According to PET-OMat-S (machine-learned potential), the neutral V(Ti) defect (8-fold site) in Ti3Mo2Si3 (Amm2) (pure-element reservoirs, 32-atom supercell) has a defect formation energy of 2.37 eV.

According to PBEsol, a neutral N vacancy (next to 1 Al and 3 Ga) in InGa6AlN8 (F-43m) (32-atom cell, from the pure elements) has a defect formation energy of 4.16 eV.

At the r²SCAN+D3(BJ) level, a neutral O interstitial in SnPt3SSe7 (P3m1) (48-atom cell, from the pure elements) shows a defect formation energy of -0.40 eV.

At the PBEsol level, the neutral V(Zr) defect (16-fold site) in Zr4ZnO2 (P2_1/m) (pure-element reservoirs, 28-atom supercell) shows a defect formation energy of 2.31 eV.

At the HSE06 level, a neutral H interstitial in ScNi6P4 (P-6m2) (33-atom cell, from the pure elements) (remark: doubtful: it includes the strain energy of another functional's geometry) shows a defect formation energy of 1.32 eV.

According to r2SCAN, the neutral V(Sn) defect (next to 4 Si) in Sn2Si9C (P3m1) (pure-element reservoirs, 36-atom supercell) has a defect formation energy of 1.26 eV.

At the r2SCAN level, the neutral V(Zn) defect (site 2 of 3) in ordered Mg0.25Zn0.75Cu (P4/mmm) (pure-element reservoirs, 32-atom supercell) shows a defect formation energy of 1.71 eV.

According to PBEsol, the neutral P(Ga) defect in GaPO2S2 (P1) (pure-element reservoirs, 36-atom supercell) has a defect formation energy of 2.57 eV.

At the r2SCAN level, a neutral Cd-on-Hg antisite (site 1 of 2) in CdHg2ZnTe4 (P1) (32-atom cell, from the pure elements) shows a defect formation energy of -0.74 eV.

At the PET-MAD-S 1.6 (machine-learned potential) level, the neutral V(Se) defect (site 1 of 5) in MgZn5SSe5 (Cm) (pure-element reservoirs, 36-atom supercell) shows a defect formation energy of 4.05 eV.

At the MACE-MPA-0 (machine-learned potential) level, a neutral Cu-on-Sb antisite (site 1 of 3) in Cu11Sb3 (Pm) (28-atom cell, Cu-rich) shows a defect formation energy of 0.15 eV.

According to PBEsol, the neutral V(Au) defect in Y3AuZn2 (P4/mmm) (pure-element reservoirs, 24-atom supercell) has a defect formation energy of 2.27 eV.